Computed values

strontium copper fluoride SrCu4F12 in Im-3 by r²SCAN => density 4.26 g/cm³, energy above competing phases -1 meV/atom, cohesive energy 3.80 eV/atom, states at Fermi level 0.08 per eV per atom
LaPd2Al2 intermetallic in P4/nmm by r2SCAN+rVV10 => formation energy -0.9 eV per atom
titanium tin oxide TiSn3O8 in Immm, (011) surface by r²SCAN => surface energy 1.3 J/m²
SrAu2In2 intermetallic in Pnma by r²SCAN => formation energy -0.6 eV per atom
normal spinel magnesium orthostannate by HSE06 => least vertical distance from the electrons' band to the next, near its edge, in HSE06, up to 5 eV 2.22 eV
Co8Cu intermetallic in I4/mmm by r²SCAN => magnetic moment 1.6 μB per atom
LuTaO4 (lutetium tantalate) in Pbcn by r2SCAN+rVV10 => magnetic moment 0.0 μB per atom
PdTl in P63/mmc by r²SCAN => density 11.92 g/cm³, energy above competing phases 35 meV/atom, cohesive energy 3.30 eV/atom, states at Fermi level 0.33 per eV per atom